[r2SCAN] Pt2AgGa (P4/mmm, tetragonal): lattice constant a = 2.893 Å, lattice constant c = 7.355 Å, density = 15.31 g/cm³, mean distance to the nearest neighbour = 2.676 Å